First-principles data

Crystal & Symmetry & Theory & Density [g/cm³] & Energy above competing phases [meV/atom] & Cohesive energy [eV/atom] & States at Fermi level [per eV per atom] \\
\hline
tetragonal ZrPd$_{5}$Ge (zirconium palladium germanide) & P4/mmm, tetragonal & DFT-r2SCAN & 10.23 & -7 & 5.01 & 0.25 \\